| Compound | Space group | Case | Theory | Remark | Result |
|---|---|---|---|---|---|
| tin lead silicide Sn3PbSi2 | #44 | in the Sn3GeSi2 lattice | HISS | - | calculated bandgap energy 0.5 eV |
| In6P3SbAs2 | #8 | - | MACE-MPA-0 (machine-learned potential) | - | G_Hill 22.91 GPa; VRH Young's modulus 60.40 GPa; ν (Hill average) 0.318; H_V (empirical estimate) 3.459 GPa; longitudinal sound velocity v_l (polycrystalline) 4.136 km s⁻¹; speed of sound (shear waves, polycrystal) 2.135 km s⁻¹ |
| SrCaS2O8 | #164 | - | r2SCAN+rVV10 | - | mean atomic volume 15 Å^3/atom |
| silver zirconium fluoride Ag2ZrF6 | #162 | - | DFT (r2SCAN) | - | lowest zone-center optical phonon frequency (negative if imaginary) 25.80 1/cm; mean clamped-ion dielectric constant 2.630; orientationally averaged refractive index in the long-wavelength limit 1.622; optical anisotropy Δn (n_e − n_o) -0.001 |
| indium aluminum telluride In3AlTe6 | #146 | - | DFT (PBEsol) | - | DOS near E_F (about ±0.2 eV) 0.115 states/eV per atom |
| BaSrMgAs2 | Cmc21 | at 1 GPa | DFT (PBEsol) | doubtful | mean clamped-ion dielectric constant 9.361; orientationally averaged refractive index in the long-wavelength limit 3.060 |
| Hg2Tl4Cl3F | #21 | - | PET-MAD-S 1.6 (machine-learned potential) | - | mean atomic volume 34 Å^3/atom |
| titanium gallium phosphide Ti6Ga2P | #189 | - | DFT (r2SCAN) | - | length of lattice vector a 6.939 Å; c 3.427 Å; mass density 5.317 g/cm³; avg. NN distance r_NN 2.580 Å |
| LaLuTa2O8 | C2 | - | DFT (r2SCAN) | - | ε(0) 22 |
| strontium calcium bromide SrCaBr2 | #166 | uniaxial strain ε = +1.5% along [1-100] | PET-OMat-S (machine-learned potential) | - | lowest zone-center optical phonon frequency (negative if imaginary) 31.46 1/cm |
| CaCuTeF | #129 | (001) in-plane biaxial strain of +0.75% | hybrid DFT (HSE06) | - | calculated minimum vertical band gap 2.627 eV; elastic strain energy 0.636 meV/atom; average of the two in-plane principal stresses (tension taken as positive) 0.703 GPa |
| magnesium hafnium fluoride MgHfF6 | #225 | - | PET-MAD-S 1.6+D3(BJ) (machine-learned potential) | - | lowest zone-center optical phonon frequency (negative if imaginary) 14.14 1/cm |